Computed values

1. C$_{12}$H$_{16}$Cl$_2$MnN$_2$O$_3$ (P$\bar{1}$): r²SCAN+rVV10 average Bader volume of N 14.1 Å^3, average Bader volume of H 5.4 Å^3, average Bader volume of Mn 10.5 Å^3, average Bader volume of C 10.1 Å^3, average Bader volume of O 16.6 Å^3, average Bader volume of Cl 33.7 Å^3
2. Sc4Pt2Ga5 (P2/m): r²SCAN average Bader volume of Sc 11.3 Å^3, average Bader volume of Pt 23.6 Å^3, average Bader volume of Ga 21.7 Å^3
3. Fe$_2$HPO$_3$F$_2$ (Pnma): r²SCAN+U average Bader volume of Fe 9.8 Å^3, average Bader volume of H 8.5 Å^3, average Bader volume of P 3.7 Å^3, average Bader volume of O 14.4 Å^3, average Bader volume of F 13.2 Å^3
4. CrFeRh2 (I-4m2): r²SCAN average Bader volume of Cr 10.3 Å^3, average Bader volume of Fe 11.1 Å^3, average Bader volume of Rh 16.2 Å^3
5. C$_{12}$H$_9$ClN$_4$O$_3$ (Cc): r²SCAN+rVV10 average Bader volume of C 9.9 Å^3, average Bader volume of H 5.3 Å^3, average Bader volume of O 16.9 Å^3, average Bader volume of N 11.8 Å^3, average Bader volume of Cl 31.1 Å^3
6. KLiBaH4 (Cmcm): r²SCAN average Bader volume of K 20.9 Å^3, average Bader volume of Li 3.6 Å^3, average Bader volume of Ba 28.3 Å^3, average Bader volume of H 14.6 Å^3
7. PdErAs (Pnma): r²SCAN average Bader volume of Er 15.2 Å^3, average Bader volume of Pd 19.2 Å^3, average Bader volume of As 21.8 Å^3
8. Ca6Se5 (C2/m): r²SCAN+rVV10 average Bader volume of Ca 15.5 Å^3, average Bader volume of Se 38.4 Å^3
9. ZnPtHf (P$\bar{6}$2m): r²SCAN average Bader volume of Hf 13.5 Å^3, average Bader volume of Pt 23.8 Å^3, average Bader volume of Zn 13.8 Å^3
10. CuSc$_2$Si (P2$_1$/m): r²SCAN average Bader volume of Sc 12.1 Å^3, average Bader volume of Cu 21.6 Å^3, average Bader volume of Si 26.4 Å^3
11. PtMg$_4$Si$_2$ (R$\bar{3}$m): r²SCAN average Bader volume of Mg 7.1 Å^3, average Bader volume of Pt 36.6 Å^3, average Bader volume of Si 38.1 Å^3
12. Au$_3$RhCa$_4$ (R$\bar{3}$m): r²SCAN average Bader volume of Ca 13.5 Å^3, average Bader volume of Rh 30.4 Å^3, average Bader volume of Au 31.9 Å^3